Calculated properties

amorphous InGaZnO<sub>4</sub>, In atom (bonded to 5 O; to 6 O without the defect; 2.29 Å from the defect) at an O vacancy (charge +2; the missing O was bonded to 2 In and 2 Zn; nearest metals Zn at 2.2 Å, In at 2.3 Å, In at 2.4 Å, Zn at 2.5 Å and Zn at 3.4 Å) by LAK on r²SCAN geometries (remark: such values missed their lab check, which had only other elements; a learned potential made the glass) → ¹¹⁵In NMR quadrupolar coupling parameter C_Q -210 MHz
a-In-Ga-O (cation ratio In:Ga = 1:1), In atom (bonded to 6 O at 2.07 to 2.45 Å), defect-free quenched configuration #2 by LAK on r²SCAN geometries (remark: such values missed their lab check, which had only other elements; a learned potential made the glass) → ¹¹⁵In NMR quadrupolar coupling parameter C_Q -231 MHz
amorphous In<sub>2</sub>O<sub>3</sub>, In atom (bonded to 5 O; to 4 O without the defect; 3.08 Å from the defect) at an O vacancy holding one H (charge +1; as H on metal; the missing O was bonded to 3 In; nearest metals In at 1.6 Å, In at 2.2 Å, In at 2.4 Å, In at 3.1 Å and In at 3.8 Å) by HSE06 on r²SCAN geometries (remark: such values missed their lab check, which had only other elements; a learned potential made the glass; includes a lasting rearrangement of the glass) → ¹¹⁵In NMR quadrupolar coupling parameter C_Q 166 MHz
amorphous In-Zn oxide (In:Zn = 5:1), In atom (bonded to 5 O; 3.44 Å from the defect) at an O vacancy holding one H (charge +1; as H on metal; the missing O was bonded to 3 In; nearest metals In at 2.1 Å, In at 2.3 Å, In at 2.5 Å, In at 3.1 Å and In at 3.2 Å) by HSE06 on r²SCAN geometries (remark: such values missed their lab check, which had only other elements; a learned potential made the glass) → ¹¹⁵In NMR quadrupolar coupling parameter C_Q -254 MHz
amorphous InGaZnO_x (In/Ga/Zn molar ratio 3/1/2), In atom (neighbours O at 2.05, 2.15, 2.21 and 2.50 Å; H at 1.78 Å; nearest metal Zn at 3.31 Å; 1.78 Å from the defect) at an O vacancy holding one H (charge +1; as H on metal; the missing O was bonded to 2 In and 1 Ga; nearest metals In at 2.0 Å, In at 2.4 Å, Ga at 2.4 Å, Ga at 3.2 Å and Zn at 3.5 Å) by r²SCAN (remark: such values missed their lab check, which had only other elements; a learned potential made the glass; the sign means little, as η is near 1) → ¹¹⁵In NMR quadrupolar coupling parameter C_Q -245 MHz, electric field gradient asymmetry parameter 0.90
amorphous InGaZnO_x (In/Ga/Zn molar ratio 1/3/6), In atom (bonded to 5 O; 3.63 Å from the defect) at interstitial H (charge +1; as a hydroxyl; nearest metals Ga at 2.4 Å, Zn at 2.6 Å, Zn at 2.7 Å, Zn at 2.8 Å and Ga at 3.2 Å) by LAK on r²SCAN geometries (remark: such values missed their lab check, which had only other elements; a learned potential made the glass) → ¹¹⁵In NMR quadrupolar coupling parameter C_Q 224 MHz
amorphous InGaZnO_x (In/Ga/Zn molar ratio 3/1/1), In atom (bonded to 5 O; 3.89 Å from the defect) at an O vacancy (charge 0; the missing O was bonded to 2 In and 1 Ga; nearest metals Ga at 1.6 Å, In at 1.9 Å, In at 2.6 Å, In at 3.5 Å and In at 3.7 Å) by r²SCAN (remark: such values missed their lab check, which had only other elements; a learned potential made the glass; it may ionize in a larger cell) → ¹¹⁵In NMR quadrupolar coupling parameter C_Q 136 MHz, electric field gradient asymmetry parameter 0.71
amorphous InGaZnO_x (In/Ga/Zn molar ratio 10/1/1), In atom (bonded to 5 O at 2.04 to 2.25 Å), defect-free quenched configuration #4 by r²SCAN with semicore states (remark: such values missed their lab check, which had only other elements; a learned potential made the glass) → ¹¹⁵In NMR quadrupolar coupling parameter C_Q 426 MHz
amorphous In-Ga-Zn oxide (In:Ga:Zn = 5:1:6), In atom (bonded to 6 O; 3.66 Å from the defect) at an O vacancy holding one H (charge +1; as H on metal; the missing O was bonded to 4 In; nearest metals In at 1.9 Å, In at 2.3 Å, In at 2.3 Å, In at 2.4 Å and In at 3.8 Å) by LAK on r²SCAN geometries (remark: such values missed their lab check, which had only other elements; a learned potential made the glass; the sign means little, as η is near 1) → ¹¹⁵In NMR quadrupolar coupling parameter C_Q 239 MHz
amorphous InGaZnO_x (In/Ga/Zn molar ratio 2/2/1), In atom (bonded to 6 O; 2.63 Å from the defect) at interstitial H (charge -1; as a hydroxyl; nearest metals In at 2.6 Å, In at 2.8 Å, In at 2.9 Å, Ga at 3.0 Å and In at 3.1 Å) by r²SCAN (remark: such values missed their lab check, which had only other elements; a learned potential made the glass; the structure isn't a minimum in HSE06; metals trap two of the electrons, and in HSE06 such forms are almost never as stable as charge +1; includes a lasting rearrangement of the glass) → ¹¹⁵In NMR quadrupolar coupling parameter C_Q 227 MHz, electric field gradient asymmetry parameter 0.29
amorphous InGaZnO_x (In/Ga/Zn molar ratio 1/1/2), In atom (bonded to 5 O at 2.09 to 2.19 Å), defect-free quenched configuration #5 by LAK on r²SCAN geometries (remark: such values missed their lab check, which had only other elements; a learned potential made the glass) → ¹¹⁵In NMR quadrupolar coupling parameter C_Q 210 MHz
a-In-Zn-O (cation ratio In:Zn = 1:5), In atom (bonded to 5 O at 2.08 to 2.22 Å), defect-free quenched configuration #1 by r²SCAN (remark: such values missed their lab check, which had only other elements; a learned potential made the glass) → ¹¹⁵In NMR quadrupolar coupling parameter C_Q 288 MHz, electric field gradient asymmetry parameter 0.33